Calculated properties

Zr<sub>2</sub>Ti<sub>2</sub>C<sub>3</sub> (zirconium titanium carbide) (space group No. 12), (010) slab, film thickness 8.1 Å by vdW-DF3-opt1 (remark: doubtful: it includes the strain energy of another functional's geometry) → surface formation energy 3.15 J/m²
NbVB (niobium vanadium boride) (space group No. 139), (100) slab, film thickness 4.9 Å by optB88-vdW (remark: doubtful: it includes the strain energy of another functional's geometry) → surface formation energy 3.38 J/m²
La<sub>2</sub>PdAl<sub>6</sub> intermetallic (space group No. 164), (10-10) slab, film thickness 10.5 Å by PET-OMAD-S (machine-learned potential) → surface formation energy 0.88 J/m²
C<sub>4</sub>OTi<sub>5</sub> (001) (space group No. 71), film thickness 22.8 Å by DFT-LDA (remark: doubtful: it includes the strain energy of another functional's geometry) → surface formation energy 3.88 J/m²
GeInTe<sub>3</sub> (010) (space group No. 11), film thickness 6.4 Å by DFT (PBEsol) → surface formation energy 0.36 J/m²
Ta<sub>4</sub>CoSi (tantalum cobalt silicide) (space group No. 97), (100) slab, film thickness 12.2 Å by HISS+SOC (remark: doubtful: it includes the strain energy of another functional's geometry) → surface formation energy 3.48 J/m²
AsRhTe (001) (space group No. 198), film thickness 15.4 Å by r2SCAN meta-GGA → surface formation energy 0.93 J/m²
Ca<sub>2</sub>LuO<sub>6</sub>Sb (11-20) (space group No. 148), film thickness 8.6 Å by MACE-MPA-0 (machine-learned potential) → surface formation energy 1.19 J/m²
KLiS (potassium lithium sulfide) (space group No. 194), (11-20) slab, film thickness 10.4 Å by PET-OMat-S (machine-learned potential) → surface formation energy 0.46 J/m²
InGa<sub>2</sub>Sb<sub>3</sub> (indium gallium antimonide) (space group No. 36), (110) slab, film thickness 13.0 Å by DFT (PBEsol) → surface formation energy 0.43 J/m²
MgZn2O3 (space group P-3m1), (11-20) surface, 4.5 Å film by r2SCAN+D3(BJ) → surface formation energy 2.37 J/m²
LaZn<sub>2</sub>As<sub>2</sub> (lanthanum zinc arsenide) (space group No. 164), (11-20) slab, film thickness 8.5 Å by DFT (PBEsol) → surface formation energy 0.84 J/m²
cotunnite-type MnF2 (space group Pnma), (001) surface, 3.4 Å film by HSEsol (remark: not the ground state; doubtful: it includes the strain energy of another functional's geometry) → surface formation energy 0.11 J/m²
Pd3AuCu (space group C2/c), (001) surface, 6.7 Å film by BLYP (remark: doubtful: it includes the strain energy of another functional's geometry) → surface formation energy 0.85 J/m²
Y<sub>3</sub>PdZn<sub>3</sub>Ge<sub>2</sub> (yttrium palladium zinc germanide) (space group No. 189), (10-10) slab, film thickness 5.9 Å by PET-OMat-S (machine-learned potential) → surface formation energy 1.20 J/m²
Pt<sub>2</sub>NiZn intermetallic (space group No. 139), (100) slab, film thickness 9.7 Å by HSE06 hybrid DFT (remark: doubtful: it includes the strain energy of another functional's geometry) → surface formation energy 1.85 J/m²
Ti<sub>3</sub>Ru<sub>2</sub> intermetallic (space group No. 123), (101) slab, film thickness 11.9 Å by HSE06 hybrid DFT (remark: doubtful: it includes the strain energy of another functional's geometry) → surface formation energy 2.89 J/m²
Ti<sub>2</sub>TaCu<sub>6</sub> intermetallic (space group No. 191), (10-10) slab, film thickness 12.6 Å by r2SCAN+SOC (remark: doubtful: it includes the strain energy of another functional's geometry) → surface formation energy 2.39 J/m²
SrCuGa<sub>2</sub>Al intermetallic (space group No. 119), (100) slab, film thickness 6.3 Å by MACE-MPA-0 (machine-learned potential) → surface formation energy 0.85 J/m²
AsB<sub>4</sub>NP<sub>2</sub> (010) (space group No. 8), film thickness 4.6 Å by DFT-LDA (remark: doubtful: it includes the strain energy of another functional's geometry) → surface formation energy 1.36 J/m²
Tl<sub>2</sub>Cu<sub>2</sub>HfSe<sub>4</sub> (thallium copper hafnium selenide) (space group No. 12), (010) slab, film thickness 3.8 Å by r2SCAN meta-GGA → surface formation energy 0.29 J/m²
PdAuCuSn2 (space group P3m1), (11-20) surface, 6.6 Å film by AM05 (remark: doubtful: it includes the strain energy of another functional's geometry) → surface formation energy 0.96 J/m²
CaMgYZn intermetallic (space group No. 99), (110) slab, film thickness 12.6 Å by PET-OMAD-S (machine-learned potential) → surface formation energy 0.76 J/m²
TiVRuSn intermetallic (space group No. 216), (110) slab, film thickness 4.4 Å by MACE-MPA-0 (machine-learned potential) → surface formation energy 1.57 J/m²
Y<sub>3</sub>NiSn<sub>5</sub> intermetallic (space group No. 189), (10-10) slab, film thickness 6.6 Å by HSE06 hybrid DFT (remark: doubtful: it includes the strain energy of another functional's geometry) → surface formation energy 0.57 J/m²
VRuNiGa intermetallic (space group No. 119), (100) slab, film thickness 3.8 Å by r2SCAN+rVV10 → surface formation energy 2.64 J/m²
AuSn intermetallic (space group No. 62), (100) slab, film thickness 8.7 Å by TM (remark: doubtful: it includes the strain energy of another functional's geometry) → surface formation energy 0.84 J/m²
Zr<sub>3</sub>FeCu intermetallic (space group No. 12), (100) slab, film thickness 11.8 Å by HSE06 hybrid DFT (remark: doubtful: it includes the strain energy of another functional's geometry) → surface formation energy 1.76 J/m²
V<sub>2</sub>Mo<sub>5</sub> intermetallic (space group No. 12), (001) slab, film thickness 6.8 Å by r2SCAN+rVV10+SOC (remark: doubtful: it includes the strain energy of another functional's geometry) → surface formation energy 3.82 J/m²
VPt7 (space group I4/mmm), (100) surface, 7.8 Å film by HSE06 hybrid DFT (remark: doubtful: it includes the strain energy of another functional's geometry) → surface formation energy 2.16 J/m²
TaRu5Si4 (space group P4/mmm), (110) surface, 4.1 Å film by PET-OMAD-S (machine-learned potential) → surface formation energy 2.13 J/m²
scheelite-type AsNdO<sub>4</sub> (001), film thickness 5.7 Å by r2SCAN+SOC (remark: doubtful: it includes the strain energy of another functional's geometry) → surface formation energy 0.82 J/m²